First-principles data

At the LDA level, a neutral vacant indium site (next to 1 As and 3 P) in In$_{3}$Al$_{2}$P$_{4}$As (#8) (30-atom supercell, referenced to the pure elements) (remark: doubtful) shows a defect formation energy of 3.60 eV.
At the PET-OMat-S (machine-learned potential) level, phosphorus replacing silicon (next to 4 C) in SiC (#51) (on 1 of 16 sublattice sites) shows a substitution energy of 1.52 eV.
At the PBE level, sulfur replacing nitrogen (site 1 of 6) in ScTiN$_{2}$ (#156) (x_S = 16.7%) shows a density of states within about 0.4 eV of the Fermi level of 0.320 states/eV per atom.
According to PBE, the (010) surface plane of YScInN$_{3}$ (#44) (film 4.7 angstroms in thickness) has a surface energy of 0.83 J/m2.
According to optB86b-vdW, gallium replacing aluminum in FeSi-type PtAl (x_Ga = 12.5%) has a density of states within about 0.4 eV of the Fermi level of 0.186 states/eV per atom.
According to PBEsol, CsRbCl$_{2}$ (#164) has a volume of 37.6 Å³/atom.
At the PBEsol level, selenium replacing arsenic (next to 1 Ga and 3 In) in InGa$_{2}$PAs$_{2}$ (#156) (x_Se = 12.5%) shows a lattice constant a of 4.058 Å, a lattice constant c of 10.02 Å, a mean distance from the doped site to its 4 nearest neighbours of 2.643 Å and a change in volume per atom of 1.069 %.
At the PBE level, the (010) surface plane of TiSi (#65) (film 12.7 angstroms in thickness) shows a density of states within about 0.2 eV of the Fermi level of 0.678 states/eV per atom.
According to PBEsol, the (100) surface of Ca3Au (Pnma) (7.8 Å film) has a mean distance to the nearest neighbour of 3.067 Å, a distance between the film's outermost nuclei of 6.104 Å and a shortest distance between two atoms of 3.029 Å.
According to r2SCAN, the (110) surface plane of chalcopyrite AgGaS$_{2}$ (film 14.0 angstroms in thickness) has an electron affinity of 4.21 eV.
At the PET-OMat-S+D3(BJ) (machine-learned potential) level, a sheet of 1T-SnSSe (layer count 2) shows a cleavage energy of 0.35 J/m2.
According to HSE06@PBE, a sheet of InGaTe$_{2}$ (remark: doubtful) has an electron affinity of 3.82 eV.
At the rev-vdW-DF2 level, a neutral vacant tellurium site (4-fold site) in a sheet of LaTe$_{3}$ (32-site supercell) shows a density of states within about 0.4 eV of the Fermi level of 0.532 states/eV per atom.
According to PBE, a sheet of In4Te3S has an energy of mixing from InS and InTe as such sheets of 7.521 meV/atom.
At the MACE-MPA-0 (machine-learned potential) level, the (100) surface of RuB2 (Pmmn) (8.6 Å film) shows a surface energy of 2.39 J/m2.
According to PBE, a neutral vacant germanium site (site 4 of 5) in SnSi$_{4}$Ge$_{5}$ (#8) (30-atom supercell, referenced to the pure elements) (remark: doubtful: it includes the strain energy of another functional's geometry) has a defect formation energy of 2.19 eV.
At the r2SCAN level, a sheet of MgGeBr$_{6}$ (#146) (1L) (remark: doubtful) shows a mean electron mass of 1.71 m_e.
At the PBEsol level, the (100) surface of Cs2S3 (Cmc21) (15.1 Å film) shows a mean distance to the nearest neighbour of 2.598 Å, a distance between the film's outermost nuclei of 14.38 Å and a shortest distance between two atoms of 2.062 Å.
According to HSE06@PBE, the (111) surface plane of K$_{2}$Te (#225) (film 14.3 angstroms in thickness) has an electron affinity of 1.29 eV.
According to LDA, a sheet of NbWSe$_{4}$ (#31) (layer count 2) has a theoretical band gap of 0.00 eV.
According to r2SCAN, a neutral Si-on-Sn antisite in SnSi7 (Amm2) (32-atom cell, Sn-rich) has a defect formation energy of -0.84 eV.
At the SevenNet-l3i5 (machine-learned potential) level, a neutral phosphorus self-interstitial in GaP (#119) (+1.2% biaxial (001) strain, 32-atom supercell, P-rich conditions) shows a defect formation energy of 2.47 eV.
At the LDA level, the (100) surface plane of LaAgAl$_{3}$ (#107) (film 8.7 angstroms in thickness) (remark: doubtful: it includes the strain energy of another functional's geometry) shows a surface energy of 1.39 J/m2.
Experimentally, BeSe (F-43m) has a band gap of 4.3 eV (adamantine, 300 K). According to PBE+D4, B3 BeSe has a theoretical band gap of 2.66 eV.
According to PBE, the (0001) surface plane of InGaO$_{3}$ (#148) (film 9.4 angstroms in thickness) (remark: doubtful: it includes the strain energy of another functional's geometry) has a surface energy of 1.11 J/m2.
At the PET-OMat-S (machine-learned potential) level, zinc replacing magnesium (next to 1 S and 3 Te) in Mg$_{3}$S$_{2}$Te (#156) (on 1 of 12 sublattice sites) shows a substitution energy of 0.77 eV.
According to r2SCAN, Ge$_{3}$Si$_{3}$N$_{8}$ (#174) has a theoretical band gap of 3.79 eV.
At the LDA level, Mg$_{3}$Zn$_{4}$CdS$_{8}$ (#6) shows a density of 3.563 g/cm³, a mean distance to the nearest neighbour of 2.335 Å, a lattice constant a of 6.724 Å, a lattice constant b of 3.861 Å, a lattice constant c of 12.62 Å and a β of the conventional cell of 90.17 °.
At the r2SCAN level, Ga$_{3}$AlO$_{6}$ (#8) shows an energy of formation of -2.39 eV/atom.
At the MACE-MPA-0 (machine-learned potential) level, WMo3C4 (Imm2) shows an energy of formation of -0.09 eV/atom.
At the PBEsol+D3(BJ) level, SnSiO$_{4}$ (#7) (remark: doubtful: it includes the strain energy of another functional's geometry) shows an energy of formation of -2.13 eV/atom.
According to PBEsol+D3, cadmium replacing aluminum (next to 4 As) in Al$_{2}$PAs (#160) (on 1 of 16 sublattice sites) (remark: doubtful: the moment doesn't fit the electron count, so bands are partly filled on this k-mesh) has a net spin moment of the cell of 0.555 μB and a largest spin moment on one atom of 0.060 μB.